Calculated properties

With r²SCAN, we obtain for monoclinic Sr8Ag2Al in Cm a 4d-projected electron count per Ag site in the occupied bands of 9.9, an occupied Ag 4d band center relative to the Fermi level of -4.95 eV, a 3p-projected electron count per Al site in the occupied bands of 3.5 and an occupied Al 3p band center relative to the Fermi level of -0.93 eV.